Computed values

At the r²SCAN+rVV10 level, the etch step H(g) → H (on the site's neighbour Si), with the surface's Si-Si parted (the first reaction of H• near the Ge-Si back bond of (*Ge)(*Si)(*SiF)GeF) on Si0.5Ge0.5(100)-(2×1), with one F on each dimer atom (near the site: one Si that starts bonded to Si at 2.34, Si at 2.37, Si at 2.37 and Ge at 2.40 Å, 1.22 nm² cell) (remark: one random arrangement of the alloy) shows an interatomic distance between the newly bonded Si and H atoms in the product of 1.51 Å.